Crystal & Space group & System & Theory & Remark & Result \\
\hline
Ba2LaNbO6 & I4/m & neutral O vacancy (6-fold site), 40-atom cell & HSE06 & doubtful & total magnetic moment per cell 2 Bohr magnetons \\
Ti4AlSnC2 & P-6m2 & (11-20) surface, 4.6 Å film & HSE12s & - & average DOS within approximately ±0.2 eV of the Fermi level 0.572 states/eV per atom \\